First-principles data

Compound	Space group	Case	Method	Remark	E_vac − E_CBM [eV]
NbVO5	P2_1/m	(010) slab, 9.2 Å thick layer	r2SCAN	-	5.15
SrHN	Pnma	(010) surface, 3.9 Å film	PBEsol	-	1.68
InAl2NAs2	-	(11-20) film, about 8 Å thick (on the ordered crystal's own axes)	PBEsol+D3(BJ)-ATM+SOC	-	4.44
Pb2SnSTe2	P3m1	(11-20) slab, 6.6 Å thick layer	PBEsol	-	4.07
ZrS2	Fd-3m	(001) surface, 7.7 Å film	r2SCAN	-	5.08
TlPS3	Immm	(110) slab, 10.2 Å thick layer	HISS	-	3.27
Ga6SbAs5	P31m	(10-10) slab, 12.1 Å thick layer	HSE06@PBE	-	3.64
InGa2B2P5	R3m	(11-20) slab, 5.4 Å thick layer	LDA	doubtful: the cells may differ in a second way, such as a distortion that only some of them made, so their differences needn't come from the stated change	4.61
H2P2ZrO6	P-3	sheet, 1 layer	LDA	-	2.35
Ca2RhF8	C2/m	(001) slab, 4.2 Å thick layer	HSE12s	doubtful: this k-mesh is coarse for a metal	7.25
In2Ga2N3As	R3m	(11-20) slab, 7.1 Å thick layer	r2SCAN	-	4.53
TaAlN2	P3m1	(11-20) slab, 6.2 Å thick layer	TASK	-	2.25
RbK2NbO4	I-42m	(100) slab, 11.8 Å thick layer	r2SCAN	-	1.52
In3Ga2P4Sb	R3m	(11-20) surface, 4.1 Å film	PBEsol+D3	-	3.64
YInI6	-	neutral Y-on-In antisite (Y_In) in a sheet, 32-atom supercell	HSE12s	-	4.44
AgCuF3	Pnma	(100) slab, 5.5 Å thick layer	HISS	doubtful	4.07